the gas-phase dissociation MoCl5(hmds)⁻ → MoCl5 + hmds⁻ (hmds: bis(trimethylsilyl)amido) was studied in ωB97M-V//ωB97X-D3(BJ) (remark: not checked against measurements; far from the other functionals), where its dissociation energy at 0 K equals 3.18 eV.
Within rev-vdW-DF2, cyclo[CH(CH₃)CH₂CH₂CH₂CH₂]* + * → cyclo[C(CH₃)CH₂CH₂CH₂CH₂]* + H* over Ir(100) (remark: this method missed its lab check) is found to have an activation barrier relative to the adsorbed reactant of 0.59 eV and an apparent activation barrier, referenced to the gas-phase reactant of -0.24 eV.
an isolated slab with 3 metal-atom layers built from bulk antipolar Pbca Hf₀.₅Zr₀.₅O₂ in the (011) orientation (indexed on a 10.0 × 5.2 × 5.1 Å cell, Hf and Zr in alternate planes, bare) was studied in HSE06 on r2SCAN+rVV10 geometries (remark: not checked against measurements; the film left that phase as it relaxed, and what it became depends on the search; the k-mesh can miss a band edge), where its two-surface average ionization energy (IE) equals 7.82 eV and its electron affinity χ (two-surface average) equals 2.55 eV.
the NiAl(110)/w-ZnO(0001)/NiAl(110) heterostructure under short-circuit boundary conditions (8 cation planes thick, CsCl-type NiAl strained to fit the film, abrupt single-domain model, planes counted from the interface that the polarization points away from) was studied in r2SCAN+rVV10 (remark: not checked against measurements), where its mean Bader charge per cation in cation plane 1 equals 1.21 e, its mean Bader charge per cation in cation plane 2 equals 1.26 e, its mean Bader charge per cation in cation plane 3 equals 1.26 e, its mean Bader charge per cation in cation plane 4 equals 1.26 e, its mean Bader charge per cation in cation plane 5 equals 1.27 e and its mean Bader charge per cation in cation plane 6 equals 1.27 e.
A Mg dopant on a Si site (Mg_Si) in zinc-blende CSi (3C polytype, charge -1, spin 1/2, about C3v symmetry, nucleus: Si with 4 C at 1.86 to 1.89 Å, 1.86 Å from the atom with the most spin, mean of 3 alike) was studied in PBEsol on HSE06 geometries (remark: the isotropic part lacks core polarization), where its Fermi-contact hyperfine coupling a for silicon-29 equals 16.8 MHz and its A_dip(²⁹Si) (A∥ = A_iso + 2A_dip) equals 0.27 MHz.
rs-AlN with 12.5 cation% Zn and 12.5 cation% Sn (stress-free, one quasi-random Al36Zn6Sn6N48 cell) was studied in PBEsol (remark: the same calculation in HSE06 missed its lab check), where its calculated energy gap (counting any defect levels) equals 2.25 eV.
diffusion of the interstitial H along the coincidence interface of Si-terminated NiSi2(111) with Si-terminated 3C-SiC(111) (matched at 9:13 surface cells, rotated by 13.9°, SiC strained by 2.9% and 2.9%) was studied in PBEsol (remark: the same calculation in r2SCAN missed its lab check; an idealized interface; some host atoms leave their sites in the lowest form), where its segregation energy relative to the same defect in bulk NiSi₂ (negative = favourable) equals -1.14 eV.
Within ωB97M-V//r2SCAN+rVV10, the reaction Y* + 3 F* + 2 CH3OH(g) → Y vacancy + YF(OCH3)2(g) + 2 HF(g) at a top Y atom (originally bonded to 3 O and 3 F) on fluorinated (111) surface of cubic bixbyite Y₂O₃, 3.1 F atoms/nm² (1.94 nm² cell) (remark: r2SCAN+rVV10 missed its lab check on which materials etch) is found to have a total reaction energy per atom removed of 10.13 eV.
An interstitial P atom (Pᵢ) in NiSi in Pnma, #62 (most stable site, P taken from P2 gas) was studied in PBEsol on rescaled r2SCAN geometries (remark: not checked against measurements; the lowest interstitial has a host atom off its site, which may take a high barrier to reach; in the undisturbed crystal it would dissolve less, bind to vacancies much more strongly and perhaps move faster), where its solution energy E_sol excluding zero-point energy equals 1.46 eV and its ΔE_sol (with r2SCAN ZPE correction) equals 1.50 eV.
A Ge–Zn defect pair (Ge_Al–Zn_Al) in 2H-AlN (charge +1, spin 1/2, about C1 symmetry, nucleus: Al with 4 N at 1.87 to 1.90 Å, 1.9 Å from the atom with the most spin, the lower in isotropic coupling's size of 2 such) was studied in DD-PBE0 on HSE06 geometries (remark: the isotropic part lacks core polarization), where its isotropic hyperfine parameter a for ²⁷Al equals -23.3 MHz and its ²⁷Al anisotropic hyperfine constant b (A∥ = a + 2b) equals 0.94 MHz.
Mg at the Σ9 symmetric tilt grain boundary with [1-10] tilt axis and (114) habit plane in fcc Rh (substituting on the most open Rh site, one solute atom per 1.23 nm²) was studied in r2SCAN (remark: this method missed its lab check), where its E_seg vs. substitutional solute in bulk Rh (E_seg < 0: segregation favored) equals -0.66 eV.
Within optB88-vdW//rev-vdW-DF2, CH₃C(CH₂)N* → CH₃CN* + CH₂* on Si-terminated CoSi₂(111) with 16.1 preadsorbed Si atoms/nm² (1.12 nm² cell) (remark: not checked against measurements) is found to have a reaction energy relative to isolated adsorbed species, without coadsorbate interactions of 1.37 eV.
Within ωB97M-V//ωB97X-D3(BJ), gaseous TeMe(OSiMe3) (name: methyl(trimethylsiloxo)tellurium) is found to have an energy change on structural relaxation of the cation after vertical ionization of -0.34 eV.
diffusion of the pair of substitutional Cu and a vacancy on Ni sites in bulk CsCl-type NiAl was studied in r2SCAN (remark: not checked against measurements), where its migration energy equals 2.82 eV.
A Ga atom (with a share of the trapped electrons; neighbours O at 1.92, 1.94 and 1.97 Å; nearest metal Ga at 2.48 Å; 1.56 Å from the defect) at an O vacancy with one H 2.9 Å away (charge -1; as H on metal; the missing O was bonded to 3 Ga; the metals nearest to the vacant site are Ga at 1.6 Å, Ga at 1.6 Å, Ga at 2.1 Å, Ga at 3.4 Å and Ga at 3.4 Å) in amorphous gallium-zinc oxide (5:1 Ga:Zn) was studied in HSE06 ΔSCF on r2SCAN geometries (remark: not checked against measurements; a learned potential made the glass; metals trap two of the electrons; without the cell's charged background, about 0.2 eV higher per unit of positive charge), where its Ga 2p XPS binding energy shift vs. the mean over Ga atoms in the defect-free film equals -0.62 eV.
F on O's site next to Ga on Al's site in theta-Al2O3 in C2/m (charge 0, spin 1/2, on the Al site with 4 O at a mean 1.77 Å and the O site with 3 Al at a mean 1.83 Å, about Cs symmetry, nucleus: O with 3 Al at 1.73 to 1.88 Å, 4.11 Å from the atom with the most spin) was studied in HSE06 (remark: this charge is never the stable one), where its l = 1 component of the spin population in the atom's PAW sphere equals 0.003 electrons.